Computed values

Within r²SCAN, Mn2Pd7Sn3 (space group I4/mmm) is found to have a density of states within about 0.4 eV of the Fermi level of 0.394 states/eV per atom, a spin polarisation near the Fermi level of -5.82 % and a largest spin moment on one atom of 4.283 μB.
TaScO$_{4}$ (space group P2$_{1}$) was studied in WC, where its calculated widest gap near the Fermi level equals 3.143 eV and its calculated gap between filled and empty levels equals 3.143 eV.
Within r²SCAN+D3(BJ), a freestanding sheet of GeSSe (space group Pmm2) (layer count 3) (remark: doubtful) is found to have an electron affinity of 4.08 eV.
Within r²SCAN+SOC, Zn substituting for In in Sc3PtAu2In3 (space group P31m) (1 in 9) (remark: doubtful: it includes the strain energy of another functional's geometry) is found to have a substitution energy of 0.37 eV.
Within PBEsol, GaRhMn$_{2}$ (space group F-43m) (remark: not the ground state) is found to have a largest spin moment on one atom of 3.164 μB.
A (100) slab of Pd$_{2}$Sr$_{2}$Ba (space group Cmc2$_{1}$) (thickness t = 8.9 Å) was studied in LDA, where its density of states within about 0.2 eV of the Fermi level equals 0.431 states/eV per atom.
A (111) slab of Cu3Au-type InPt$_{3}$ (thickness t = 4.6 Å) was studied in PET-MAD-S 1.6 (machine-learned potential), where its surface energy equals 1.48 J/m².
The point defect Zn$_\text{Cu}$ in SnFeCu$_{2}$S$_{4}$ (space group I-42m) (1 in every 8 substituted) was studied in BEEF-vdW (remark: not the ground state), where its net spin moment of the cell equals 15.01 μB and its largest spin moment on one atom equals 3.080 μB.
Within PET-OMat-S (machine-learned potential), SSe2TeZn4 (space group Pm, #6) is found to have a shear modulus (Hill average) of 25.49 GPa, a Young's modulus (Hill average) of 65.95 GPa, a highest zone-centre vibration of the computed cell of 270.2 cm⁻¹, a Poisson's ratio (Hill average) of 0.294, a longitudinal speed of sound in a polycrystal of 4.188 km/s and a transverse speed of sound in a polycrystal of 2.264 km/s.
CuMoTi$_{2}$ (space group P4/mmm) was studied in PBEsol, where its density of states within about 0.4 eV of the Fermi level equals 0.955 states/eV per atom.
Cd$_{5}$PbSe$_{6}$ (space group R3) was studied in CAM-B3LYP, where its calculated widest gap near the Fermi level equals 3.759 eV and its calculated gap between filled and empty levels equals 3.759 eV.
Within HSE06, the point defect Cl$_\text{F}$ (site 3 of 4) in WBa$_{2}$O$_{3}$F$_{4}$ (space group Cc) (1 in every 16 substituted) is found to have a calculated widest gap near the Fermi level of 4.726 eV and a calculated gap between filled and empty levels of 4.726 eV.